DFT results

A Zn atom (neighbours O at 1.93, 1.98 and 2.01 Å; H at 1.68 Å; nearest metal In at 2.98 Å; 1.68 Å from the defect) at interstitial H (charge -1; as H on metal; nearest metals Zn at 1.7 Å, In at 1.9 Å, Ga at 2.4 Å, Zn at 3.2 Å and In at 3.3 Å) in amorphous InGaZnO_x (In/Ga/Zn molar ratio 3/1/2) was studied in LAK ΔSCF on r2SCAN geometries (remark: not checked against measurements; a learned potential made the glass; usually not the lowest form at this charge; without the cell's charged background, about 0.2 eV higher per unit of positive charge), where its Zn 2p chemical shift in binding energy, referenced to the average of all Zn sites in the defect-free film equals -0.04 eV.
The etch step (*O)3Si(CH3) + HF(g) + H2O(g) → (*O)3SiF + CH4(g) + H2O(g) (HF replacing CH3, with H2O as the proton's relay) on amorphous SiO2 surface bearing 4.1 Si-CH3 groups per square nanometer (at the Si that starts bonded to O at 1.61, O at 1.64, O at 1.66 and C at 1.84 Å, whose 1.84 Å bond breaks, 1.45 nm² cell) was studied in rev-vdW-DF2//r2SCAN+rVV10 (remark: r2SCAN+rVV10 missed its lab check on barriers; a lower path may exist; may include the release of crowding strain; one patch of a glass that a learned potential made; one site of one small amorphous model), where its activation barrier relative to the adsorbed reactants equals 2.40 eV, its E(TS) − E(separated reactants) equals 1.44 eV and its reverse barrier from the adsorbed products equals 3.45 eV.
Within DFT (r2SCAN), interstitial O in amorphous In-Ga oxide (In:Ga = 1:2) (charge 0, as a peroxide ion, with O bonded to Ga at 1.93 Å, In at 2.58 Å, and O bonded to In at 2.09 Å, In at 2.22 Å) (remark: a learned potential made the glass) is found to have an interatomic distance in the O–O bond of 1.483 Å, a highest harmonic vibrational frequency of the defect atoms (host fixed) of 875 cm-1 and a mean QTAIM charge of those O atoms of -0.71 e.
Within transition-state theory on rev-vdW-DF2 on r2SCAN+rVV10 geometries, one NH3 molecule in phosphosilicate glass with one P to eight Si (modelled as Si32P4O74) (remark: not checked against measurements; the glass is a bond-switching model; may hold only below about 10^3 Pa; uncertain by an order of magnitude or more; a real film may be far more permeable; in some cells a lower path may be missing) is found to have a decadic logarithm of the gas permeability coefficient in mol/(m s Pa), low-concentration limit, 25 °C, median of 5 model cells of -22.0.
Within HSE06 (relaxed in HSE06) + transition-state theory with r2SCAN prefactors, an O vacancy in amorphous In-Ga-Zn oxide (In:Ga:Zn = 1:2:1) (171-atom sample no. 7) (remark: a learned potential made the glass; not checked against measurements) is found to have a log10(D [cm²/s]) (q = +2, T = 100 °C) of -25.8, a log10(D [cm²/s]) (q = +2, T = 200 °C) of -20.7, a log10(D [cm²/s]) (q = +2, T = 300 °C) of -17.4 and a log10(D [cm²/s]) (q = +2, T = 400 °C) of -15.1.
Within HSE06 (partly with r2SCAN force constants) + T-matrix and Boltzmann transport, Ca on Ga's site in ZnInGaO4 (R3m) (ordered model, charge -1, no free-carrier scattering, 1e20 defects/cm³) (remark: the same calculation in r2SCAN missed its lab check on dopants that give free carriers; the defect's scattering is probably a little low; the real, disordered material conducts heat much less well) is found to have an in-plane (⊥ c) lattice thermal conductivity at 300 K of 25.1 W/m·K and a κ_ph(300 K) along c of 18.2 W/m·K.
Within DFT (LDA), the polar Pca2₁ phase of ZrO2 with 6.25 cat.% La and 6.25 cat.% Nb (stress-free, one quasi-random Zr28La2Nb2O64 cell, single domain, axis 1 the long one and 3 along the polarization as counted from fluorite) (remark: not checked against measurements) is found to have a d33 of -4.7 pm/V, a d31 of -1.3 pm/V, a d32 of -2.3 pm/V, a d15 of -2.2 pm/V, a d24 of 10.6 pm/V and an effective piezoelectric coefficient d33,f of a clamped film along c of -6.01 pm/V.
an isolated pair of neutral Ca and Ti atoms (lowest electronic state found, head-on collision, by centre-of-mass energy) was studied in scalar-relativistic ωB97M-V (remark: not checked against measurements), where its closest-approach distance at 1000 eV equals 0.4826 Å and its closest-approach distance at 3000 eV equals 0.3207 Å.
The reaction Al* + TiCl4(g) → [1 Ti in Al's place, with 1 Cl adsorbed]* + AlCl3(g) at a top Al atom (originally bonded to 3 O) on amorphous Al2O3 at zero adsorbate coverage (1.11 nm² cell) was studied in rev-vdW-DF2//r2SCAN+rVV10 (remark: not checked against measurements; one patch of a glass that a learned potential made), where its conversion reaction energy equals -0.55 eV.
lutetium-doped Hf0.5Zr0.5O2 in the polar Pca2_1 phase, Lu on 6.25% of cation sites with compensating V_O on 1.56% of O sites (stress-free, one quasi-random Hf15Zr15Lu2O63 cell) was studied in r2SCAN+rVV10, where its cell volume divided by the number of cation sites equals 33.74 Å³ and its average polar anion displacement relative to the fluorite structure equals 0.273 Å.
A C atom (bonded to F and 2 C, and to Si of the surface; one of 2 alike) of intact adsorbed hexafluorobutadiene on p(2×2) asymmetric-dimer reconstruction of clean Si(100) (coverage 0.85 per nm²) was studied in HSE06 ΔSCF on r2SCAN+rVV10 geometries (remark: not checked against measurements), where its core-level C 1s binding-energy shift (relative to C bonded to 2 C and F in gaseous C4F6) equals -3.08 eV.
Within LAK on r2SCAN geometries, a Zn atom (neighbours O at 1.87, 1.87 and 1.89 Å; nearest metal Zn at 3.10 Å; 2.71 Å from the defect) at an O vacancy (charge +2; the missing O was bonded to 1 In and 3 Zn; nearest metals Zn at 2.0 Å, Zn at 2.3 Å, In at 2.6 Å, Zn at 2.7 Å and Zn at 3.3 Å) in amorphous In-Zn oxide (In:Zn = 1:3) (remark: such values missed their lab check; a learned potential made the glass) is found to have an electric quadrupole interaction constant C_Q(⁶⁷Zn) of 58.4 MHz and a η_Q of 0.04.
Within PBEsol + Landauer transport, the bcc W Σ7(321)[-111] symmetric tilt GB with Co solute (substituting for W, 5.32 solute atoms per nm²) (remark: the same calculation in r2SCAN missed its lab check on pure metals' clean boundaries; the solute changed the boundary's structure; what a magnetic solute adds depends strongly on the functional; the functionals differ on the solute's moment; may not be converged; its magnetic state is unsure) is found to have a segregation-induced change in GB specific resistance of 0.38 fΩ m², an area-normalized resistance of 1.48 fΩ m², a mean probability of electron backscattering at the interface of 57.5 % and a Landauer conductance per unit area of 0.3885 ×10¹⁵ S/m².
MoO2Cl2 adsorbed on bare NiAl(110) (coverage 1.08 per nm², intact) was studied in r2SCAN+rVV10 (remark: this method missed its lab check), where its adsorption energy, defined as E(adsorbate/surface) − E(surface) − E(free adsorbate) equals -2.68 eV.
Within RPBE on r2SCAN geometries, molybdenum impurity atoms dissolved in NNb2 (P-31m) (rich limits set by the pure elements or spontaneous vacancies, ignoring other compounds) (remark: not checked against measurements; a lower, disordered structure isn't counted; this route is in doubt) is found to have an equilibrium interstitial diffusion activation energy Q in the Nb-rich limit, measured from its lowest-energy site of 6.72 eV and an equilibrium interstitial diffusion activation energy Q in the N-rich limit, measured from its lowest-energy site of 7.94 eV.
an isolated neutral Cl–Te atom pair (lowest electronic state found, head-on collision, by centre-of-mass energy) was studied in scalar-relativistic CCSD(T) (remark: not checked against measurements), where its closest-approach distance at 1000 eV equals 0.590 Å.